Formula	Method	Remark	Energy of the defect at the boundary minus that of the same defect in bulk CuAl2 [eV]
diffusion of the pair of substitutional P and a vacancy on Cu sites along the (112)[1-10] symmetric tilt grain boundary in θ-CuAl2	DFT-PBEsol	not checked against measurements; the defect's lowest form includes an antisite, and might come apart	-0.55